DFT results

Q: What does r2SCAN+rVV10 give for a surface Ni atom (bonded to 6 Al and 4 Ni, and to Si of the adsorbate; 0.1 Å below the adsorbate-free surface's top heavy atom) beside reacted SiMeCl3 (split into CH3Cl2Si (on Ni) and Cl (on Al and Ni)) on clean (110) surface of NiAl (1.08 nm⁻² coverage) (remark: other products may be lower)?
A: The minimum bond distance r_min(Ni–Al) is 2.43 angstrom, the length of the longest nickel–aluminum bond is 2.51 angstrom, the lower end of the Ni–Ni bond-length range is 2.80 angstrom, the longest Ni–Ni bond length is 2.95 angstrom and the bond length between surface Ni and adsorbate Si is 2.18 angstrom.